Calculated properties

When the initial uptake of MoF6 with no inhibitor on bare Mo(110) versus 4H-SiC(0001), with one H on each top Si atom (precursor partial pressure 10 Pa) is calculated with transition-state theory on rev-vdW-DF2//r²SCAN+rVV10 (no better than guessing on published processes) (remark: this method missed its lab check on sticking probabilities; first steps on ideal surfaces, not a film's selectivity; the limits are for a further step that takes 1 s or no time; this approach missed its lab check on selectivity; uptake on Mo(110) may be too high), the lower bound of log₁₀(rA/rB) with A = Mo(110) and B = H-terminated SiC at 250 °C is 16.0, the lower bound of log₁₀(rA/rB) with A = Mo(110) and B = H-terminated SiC at 400 °C is 13.3, the lower bound of log₁₀(rA/rB) with A = Mo(110) and B = H-terminated SiC at 550 °C is 11.5, the maximum estimated log10 of the Mo(110) to H-terminated SiC uptake-rate ratio at 250 °C is 26.7, the maximum estimated log10 of the Mo(110) to H-terminated SiC uptake-rate ratio at 400 °C is 21.6 and the maximum estimated log10 of the Mo(110) to H-terminated SiC uptake-rate ratio at 550 °C is 18.3.